Computed values

When dissociative electron ionisation of an isolated GeFBr₃ molecule into GeFBr₂⁺, atomic bromine and 2 outgoing electrons is calculated with r2SCAN-D4//ωB97X-D3(BJ) (remark: not checked against measurements), the 0 K thermochemical threshold energy is 11.76 eV. We ran LDA on sphalerite-structure GaN:Y (16.7 at.% of cations) (zero external stress, random alloy modelled by one Ga₄₀Y₈N₄₈ SQS) (remark: the same calculation in HSE06 missed its lab check) and found that its theoretical energy gap (counting any defect levels) is 2.0 eV. We ran PBE0-D3(BJ)//ωB97X-D3(BJ) on gaseous GeMe2(NH2)2 (name: diaminodimethylgermane) (remark: not checked against measurements) and found that its ionization energy without geometry relaxation is 8.56 eV and its ionization energy (adiabatic) is 7.97 eV. We ran r²SCAN on an O atom (bonded to 4 In; 3.17 Å from the defect) at interstitial H (charge +1; as a hydroxyl; nearest metals In at 2.5 Å, In at 2.6 Å, In at 2.8 Å, In at 2.9 Å and In at 2.9 Å) in amorphous indium-gallium oxide (3:1 In:Ga) (remark: not checked against measurements; a learned potential made the glass; without the cell's charged background, about 0.2 eV higher per unit of positive charge; with the core hole its sign may differ) and found that its initial-state contribution to the O 1s binding energy shift from the average over O atoms in the defect-free film is 0.28 eV and its O 1s binding energy shift in the initial-state approximation, relative to the same atom without the defect is 0.13 eV.